DFT results

TiWTa2 (space group C2/m), C2/m order with 67% unlike pairs by EAM (force field) => E_rel (reference: C2/m ordering, 44% unlike pairs) 7.581 meV per atom
As1 Ba1 Ge1 Ni2 (space group Cm) by WC (remark: doubtful: it includes the strain energy of another functional's geometry) => E_rel (reference: C2/m ordering, 44% unlike pairs) -3.725 meV per atom
C3 Hf1 Nb2 (space group C2/m) by PET-OMAD-S (machine-learned potential) => E_rel (reference: C2/m ordering, 44% unlike pairs) 1.741 meV per atom
Al1 N3 Sc2 (space group Immm) by RPBE (remark: doubtful: it includes the strain energy of another functional's geometry) => E_rel (reference: C2/m ordering, 44% unlike pairs) 14.05 meV per atom